Simulation summary

hydroxyl-covered monoclinic HfO₂(1̄11) with OH densities of 2.3 nm⁻² (terminal) and 2.3 nm⁻² (bridging), Hf atom (in C9H24HfN3; bonded to 3 N, and to 2 O of the surface) of the adsorbed product of the step O-H* + Hf(NEtMe)4 → O-Hf(NEtMe)3* + HNEtMe, coverage 0.76 per nm² by PBEsol ΔSCF on r2SCAN+rVV10 geometries (remark: its lab check passed, but had no case like this; the product may have lower forms; less sure for a transition metal in a compound) => binding energy offset of the hafnium 4f7/2 photoemission peak from the substrate's own peak -0.65 eV